DFT results

With N12, we obtain for CdZn2BiSb (space group P-3m1) a density of states within about 0.2 eV of the Fermi level of 0.341 states/eV per atom. Calculations on L12 SnNi3 (space group Pm-3m) (+1.2% [001] uniaxial strain) with DFT (PBEsol) (remark: doubtful: the average over energy may be far from the value at the Fermi level itself, and can even change the other way) yield a density of states within about 0.2 eV of the Fermi level of 0.701 states/eV per atom. Calculations on Ru2BaSiP (space group I4mm) with r2SCAN-L yield a density of states within about 0.2 eV of the Fermi level of 0.443 states/eV per atom. Calculations on TaAu3Te4 (space group P-42m) with DFT (PBEsol) yield a density of states within about 0.2 eV of the Fermi level of 0.122 states/eV per atom. Calculations on MnPSe4 (space group C2/m) with vdW-DF-C09 yield a density of states within about 0.2 eV of the Fermi level of 0.227 states/eV per atom, a spin polarisation near the Fermi level of -19.16 % and a largest spin moment on one atom of 2.473 μB. With HSE06 hybrid DFT, we obtain for YLa2O2 (space group I4/mmm) (+3.6% strain along the [100] axis, no transverse cell relaxation) a density of states within about 0.2 eV of the Fermi level of 0.739 states/eV per atom. Calculations on Cr3B4 (space group Immm) with r2SCAN meta-GGA yield a density of states within about 0.2 eV of the Fermi level of 0.595 states/eV per atom. Calculations on Cr3Pt4Cu (space group P4/mmm) with PBEsol+SOC (remark: not the ground state) yield a density of states within about 0.2 eV of the Fermi level of 0.912 states/eV per atom and a largest orbital moment on one atom, in size of 0.009 μB.